With r2SCAN, we obtain for LuPaO₄ (space group No. 166) an ε_∞ of 4.97, a frequency of the lowest-lying optic mode at the zone centre of 92 cm⁻¹ and a highest phonon frequency at Γ with the non-analytical term correction of 639 cm⁻¹.
With r2SCAN, we obtain for Cs₂LiAlF₆ (space group No. 164) an ε_∞ of 2.15.